Calculated properties

HSE06 (relaxed in HSE06) predicts that the molecular H<sub>2</sub> interstitial defect in amorphous InZnO (In/Zn = 1/2) (E<sub>F</sub> at the CBM, relative to H<sub>2</sub> gas) (remark: a learned potential made the glass; not checked against measurements) has a standard deviation over sites beside voids of the formation energy (charge 0, where H2 stays whole) of 0.15 eV.
r2SCAN+rVV10 predicts that tricarbonyl(cycloheptatriene)molybdenum adsorbed on a full inhibitor layer of ethanol (bound by EtOH → C2H5O* + ½ H2; 5.9 per nm²) on bare Mo(110) (1.54 nm² cell) (remark: not checked against measurements; it binds more strongly between the inhibitors) has a molecular adsorption energy (negative if bound) of -0.57 eV.